Calculated properties

cubic moly disilicide (Fm-3m, no. 225) / revPBE / DOS at the Fermi level: 0.797 states/eV per atom / average band velocity magnitude at E_F: 3.986 10⁵ m/s / relative total energy (P6222 phase taken as zero): 813.6 meV/atom
cubic ordered Sn0.75Si0.25C (P-43m, no. 215), +1% (001) biaxial strain / PBE / hole conductivity effective mass (directional harmonic mean): 0.505 m_0